Computed values

crystal  functional  remark  Eb of the adatom relative to the free atom (negative = bound) [eV]
isolated W adatom on W(211)  PBEsol  the same calculation in r2SCAN+rVV10 missed its lab check on metal adatoms  -8.157